Simulation summary

[r²SCAN] LaNaSeTe [R-3m]: mass density = 4.741 g/cm3, mean nearest-neighbour distance = 3.014 Å, cell parameter a = 4.969 Å, c = 36.21 Å, average distance from the Na site to its 4 nearest neighbors = 3.092 Å
[r²SCAN] CaSn2O5 [C2/c]: mass density = 5.300 g/cm3, mean nearest-neighbour distance = 2.005 Å, cell parameter a = 6.896 Å, unit cell dimension b = 9.469 Å, c = 7.464 Å, cell angle beta (conventional cell) = 113.2 deg
[r²SCAN] Mg3Cd2HgSe6 [P3m1]: mass density = 4.856 g/cm3, mean nearest-neighbour distance = 2.606 Å, cell parameter a = 4.288 Å, c = 20.88 Å, average distance from the Se site to its 4 nearest neighbors = 2.621 Å
[r²SCAN] Rh2CdCu3 [Cmmm]: mass density = 10.40 g/cm3, mean nearest-neighbour distance = 2.603 Å, cell parameter a = 3.880 Å, unit cell dimension b = 11.61 Å, c = 3.608 Å, average distance from the Cu site to its 12 nearest neighbors = 2.679 Å
[r²SCAN] ordered Hf0.75Zr1.25Al [Cm]: mass density = 7.319 g/cm3, mean nearest-neighbour distance = 2.945 Å, cell parameter a = 10.98 Å, unit cell dimension b = 9.507 Å, c = 5.494 Å, cell angle beta (conventional cell) = 119.6 deg
[r²SCAN] half-Heusler HfRhBi: mass density = 12.55 g/cm3, mean nearest-neighbour distance = 2.762 Å, cell parameter a = 6.379 Å, average distance from the Rh site to its 8 nearest neighbors = 2.762 Å
[r²SCAN] Ca3NF3 [Pm-3m]: mass density = 2.886 g/cm3, mean nearest-neighbour distance = 2.396 Å, cell parameter a = 4.792 Å, average distance from the Ca site to its 6 nearest neighbors = 2.396 Å
[PBEsol] NiWF6 [R-3] (remark: doubtful): mass density = 5.716 g/cm3, cell parameter a = 5.072 Å, c = 13.95 Å, average distance from the Ni site to its 6 nearest neighbors = 2.036 Å
[r²SCAN] Ti5Ru [Cmmm]: mass density = 5.798 g/cm3, mean nearest-neighbour distance = 2.658 Å, cell parameter a = 4.524 Å, unit cell dimension b = 13.94 Å, c = 3.092 Å, average distance from the Ti site to the atoms in its nearest-neighbour shell = 2.959 Å
[r²SCAN] Mg2La3Ga [Cmmm]: mass density = 4.972 g/cm3, mean nearest-neighbour distance = 3.298 Å, cell parameter a = 5.518 Å, unit cell dimension b = 16.74 Å, c = 3.869 Å, average distance from the Ga site to its 8 nearest neighbors = 3.289 Å
[r²SCAN] PbMg4S3Se2 [C2/m]: mass density = 4.474 g/cm3, mean nearest-neighbour distance = 2.650 Å, cell parameter a = 12.87 Å, unit cell dimension b = 3.833 Å, c = 9.616 Å, cell angle beta (conventional cell) = 119.1 deg
[HSE06] Li5TlO4 [P2/m]: mass density = 5.221 g/cm3, mean nearest-neighbour distance = 1.950 Å, cell parameter a = 5.329 Å, unit cell dimension b = 3.341 Å, c = 5.427 Å, cell angle beta (conventional cell) = 93.94 deg
[r²SCAN] LuTi2InC [P4/mmm]: mass density = 7.716 g/cm3, mean nearest-neighbour distance = 2.360 Å, cell parameter a = 4.297 Å, c = 4.634 Å, average distance from the Lu site to its 2 nearest neighbors = 2.317 Å
[PBEsol] NbCo2 [Immm]: mass density = 9.318 g/cm3, mean nearest-neighbour distance = 2.509 Å, cell parameter a = 2.683 Å, unit cell dimension b = 3.507 Å, c = 7.985 Å, average distance from the Co site to its 12 nearest neighbors = 2.603 Å
[r²SCAN] SrMgCdH6 [P312]: mass density = 3.136 g/cm3, mean nearest-neighbour distance = 2.019 Å, cell parameter a = 5.220 Å, c = 5.169 Å, mean separation ⟨d⟩ between magnesium and its 6 closest neighbors = 1.960 Å, mean separation ⟨d⟩ between cadmium and its 6 closest neighbors = 2.021 Å
[r²SCAN] RuIr3 [Cmmm]: mass density = 20.07 g/cm3, mean nearest-neighbour distance = 2.704 Å, cell parameter a = 5.414 Å, unit cell dimension b = 7.661 Å, c = 2.704 Å, closest interatomic contact involving ruthenium = 2.704 Å
[r²SCAN] L12 NbRu3 [Pm-3m], +2% uniaxial strain parallel to [001]: mass density = 11.27 g/cm3, mean nearest-neighbour distance = 2.718 Å, distance from ruthenium to the closest atom in its first coordination shell = 2.718 Å, longest Ru bond length in the first coordination shell = 2.756 Å, mean transverse strain ε_trans = -0.702 %
[r²SCAN] Ti3Pt2PdGa2Al [Amm2]: mass density = 9.590 g/cm3, mean nearest-neighbour distance = 2.612 Å, cell parameter a = 3.116 Å, unit cell dimension b = 12.50 Å, c = 7.172 Å, average distance from the Ga site to its 12 nearest neighbors = 2.833 Å
[r²SCAN] ordered Cd0.5Zn0.5Rh [Fm-3m]: mass density = 10.72 g/cm3, mean nearest-neighbour distance = 2.683 Å, cell parameter a = 6.195 Å, average distance from the Zn site to its 8 nearest neighbors = 2.683 Å
[HSE06] ScLiTe2 [R3m]: mass density = 4.463 g/cm3, mean nearest-neighbour distance = 2.789 Å, cell parameter a = 4.178 Å, c = 22.68 Å, average distance from the Li site to its 5 nearest neighbors = 2.895 Å
[r²SCAN] SiRu2O6 [P-31m]: mass density = 6.586 g/cm3, mean nearest-neighbour distance = 1.824 Å, cell parameter a = 4.688 Å, c = 4.322 Å, average distance from the Si site to its 6 nearest neighbors = 1.777 Å
[r²SCAN] La2Au2SbP [P3m1]: mass density = 9.142 g/cm3, mean nearest-neighbour distance = 2.803 Å, cell parameter a = 4.429 Å, c = 8.815 Å, average distance from the Au site to its 3 nearest neighbors = 2.638 Å
[r²SCAN] In4AlAsP4 [R3m]: mass density = 4.520 g/cm3, mean nearest-neighbour distance = 2.507 Å, cell parameter a = 4.141 Å, c = 50.84 Å, average distance from the P site to its 4 nearest neighbors = 2.525 Å
[r²SCAN] CaF2 [P42/mnm]: mass density = 2.729 g/cm3, mean nearest-neighbour distance = 2.246 Å, cell parameter a = 5.165 Å, c = 3.561 Å, closest interatomic contact involving calcium = 2.246 Å; vs experiment: CaF2 (CaF2 type, Fm-3m): density = 3.18 g/cm³